Computed values

Calculations on an O atom (of a hydroxyl; neighbours Zn at 2.03 Å (which has 5 O), In at 2.27 Å (6 O), In at 2.36 Å (5 O); H at 0.984 Å; 0.98 Å from the defect) at interstitial H (charge +1; as a hydroxyl; nearest metals Zn at 2.5 Å, Zn at 2.6 Å, Zn at 2.6 Å, In at 2.6 Å and In at 2.8 Å) in a-InZnO (In:Zn = 1:1) with HSE06 ΔSCF on r2SCAN geometries (remark: a learned potential made the glass; without the cell's charged background, about 0.2 eV higher per unit of positive charge) yield an O 1s BE shift vs. mean O BE of the defect-free film of 1.20 eV.
With r2SCAN ΔSCF, we obtain for a pair made of oxygen incorporated on the arsenic sublattice and oxygen incorporated on the arsenic sublattice in zinc blende aluminium arsenide (charge +2, atom: O with 3 Al at 1.89 to 1.93 Å, part of the defect) (remark: such values missed their lab check; one k-point can split like atoms by about 0.3 eV) an O 1s binding energy minus that of oxygen substituting for arsenic in charge state +1 of 0.25 eV, an initial-state component of the O 1s XPS chemical shift, referenced to oxygen substituting for arsenic in the +1 charge state of 0.17 eV and a core-hole screening contribution to the O 1s binding-energy shift with respect to substitutional O_As with charge +1 of 0.08 eV.
With r2SCAN ΔSCF on r2SCAN+rVV10 geometries, we obtain for an O atom (in O2; bonded to O, and to Si of the surface) of reacted O2 (split into O (on N) and O (on Si)) on amorphous Si₃N₄ with surface densities of 4.3 F per nm² and 4.3 NH per nm² (coverage 0.86 per nm²) (remark: not checked against measurements; one small patch, and a learned potential made the glass; the surface is metastable, as it has a lower form; other products may be lower; less sure, as electrons probably drifted into a level that the hole pulls down) an E_B(O 1s) − E_B(O 1s of O bonded to 2 H in gas-phase H₂O) of -3.68 eV and an electronic relaxation part of the oxygen 1s XPS shift, referenced to O attached to 2 H in H₂O vapour of -4.28 eV.
Calculations on an O atom (neighbours Ga at 1.78 Å (which has 4 O), In at 2.11 Å (5 O), In at 2.15 Å (6 O); 2.78 Å from the defect) at an O vacancy holding one H (charge +1; as H on metal; the missing O was bonded to 3 Ga; nearest metals Ga at 1.6 Å, Ga at 2.8 Å, Ga at 2.9 Å, In at 3.1 Å and Ga at 3.5 Å) in a-InGaO (In:Ga = 1:2) with LAK ΔSCF on r2SCAN geometries (remark: not checked against measurements; a learned potential made the glass; without the cell's charged background, about 0.2 eV higher per unit of positive charge) yield an O 1s BE shift vs. mean O BE of the defect-free film of -0.65 eV.